{"formula": "ZrO2", "case": "Ti migration by the interstitial mechanism, monoclinic, charge +2", "xc": "r2SCAN", "remark": "If the spin changes on the way, to 2 unpaired electrons, the barrier in HSE06 could be as low as 2.35 eV; this method missed its lab check", "migration barrier along [1 0 1] [eV]": 2.60}
{"formula": "Mg₂BaSb₂", "sg": "P3̄m1", "case": "(101̄0) slab, outermost layer half a plane of Ba, subsurface MgSb, from the bulk band edges", "xc": "r2SCAN+rVV10", "EA [eV]": 1.93}
{"formula": "yttrium selenide fluoride (YSeF)", "sg": "P2₁/m", "case": "sulfur at the fluorine position, Wyckoff position 2e at (1.02, 0.25, 0.55)", "xc": "r2SCAN with HSE06 band edges", "PL FWHM (300 K, electron capture, initial charge 0) [eV]": 0.58}
{"formula": "Be2Si2AsP3", "sg": "C2", "case": "O on As's site, in the growth that favours it most", "xc": "r2SCAN with HSE06 band edges", "formation energy with the Fermi level at midgap [eV]": 2.98}
{"formula": "Al₁₄Ca₁₃", "sg": "C2/m", "case": "(101̄) slab, outermost layer 2 Ca, subsurface Ca", "xc": "r2SCAN", "isotropic part of the surface stress tensor (positive for tension) [N/m]": 0.3}
{"formula": "Hf2ON2", "sg": "I4/mmm", "case": "O vacancy", "xc": "r2SCAN with HSE06 band edges", "remark": "further charges may be stable", "ZPL for capture of a valence-band hole (initial charge state 0) [eV]": 1.60, "relaxation energy E_rel (hole capture, initial charge 0) [eV]": 0.35, "average phonon energy for hole capture in charge state 0 [meV]": 65, "lower-bound estimate of the Huang–Rhys parameter S for hole trapping in charge state 0": 5.4, "classical energy barrier for hole capture by multiphonon emission at charge 0 [eV]": 1.11, "peak emission energy E_em for hole capture at charge 0 (if radiative) [eV]": 1.25}
{"formula": "diiridium trisulfide (Ir₂S₃)", "sg": "Pbcn", "case": "iridium self-interstitial, growth conditions most conducive to defect formation", "xc": "r2SCAN with HSE06 band edges", "formation energy E_f of the defect with charge +3 for a Fermi level at the top of the valence band [eV]": 3.82, "formation energy E_f of the defect with charge +2 for a Fermi level at the top of the valence band [eV]": 4.04, "formation energy E_f of the defect with charge +1 for a Fermi level at the top of the valence band [eV]": 4.52, "formation energy E_f of the defect with charge 0 for a Fermi level at the top of the valence band [eV]": 5.20, "formation energy E_f of the defect with charge -1 for a Fermi level at the top of the valence band [eV]": 6.43}
{"formula": "Cu₂SrGeSe₄", "sg": "Ama2", "case": "strontium on the copper site", "xc": "HSE06", "remark": "further charges may be stable", "trap level E_t − E_v (1−/1+) [eV]": 1.65, "trap depth E_c − E_t (1−/1+) [eV]": 0.05}
{"formula": "NpCuRbS₃", "sg": "Cmcm", "xc": "r2SCAN", "net magnetization [μB/atom]": 0.50}
{"formula": "Mg₂Si₀.₇₄₃Sn₀.₂₅₇", "sg": "Fm3̄m", "case": "randomly substituted solid solution", "xc": "HSE06", "theoretical VBM–CBM gap [eV]": 0.51}
{"formula": "Rh₂ScSi₂", "sg": "I4/mmm", "case": "(001) slab, outermost layer half a plane of Sc, subsurface Si", "xc": "r2SCAN", "vacuum work function [eV]": 3.31}
{"formula": "CrSrF₄", "sg": "I4/mcm", "xc": "r2SCAN+U", "distance between the nearest chromium and fluorine atoms [Å]": 1.97, "distance between the nearest strontium and fluorine atoms [Å]": 2.49}
{"formula": "PtSrGe₃", "sg": "I4mm", "case": "(001) slab, outermost layer Pt, subsurface 2 Ge", "xc": "r2SCAN", "vacuum work function [eV]": 4.90}
{"formula": "Be2Ge2As3P", "sg": "C2", "case": "interstitial H", "xc": "HSE06", "trap level E_t − E_v (1−/1+) [eV]": 0.99, "trap depth E_c − E_t (1−/1+) [eV]": 0.33}
{"formula": "ZnRh₅Sc₂B₂", "sg": "P4/mbm", "case": "(110) slab, outermost layer ScRh₂, subsurface B", "xc": "r2SCAN", "vacuum work function [eV]": 4.32}
{"formula": "Al₂Ba₂O₅", "sg": "Imma", "case": "oxygen self-interstitial", "xc": "HSE06", "remark": "further charges may be stable; The perfect crystal gains by a distortion that a defect or a carrier set off in another calculation, so it is probably unstable at 0 K, and these numbers are for the undistorted form", "trap level E_t − E_v (2−/1−) [eV]": 1.13, "trap depth E_c − E_t (2−/1−) [eV]": 3.03}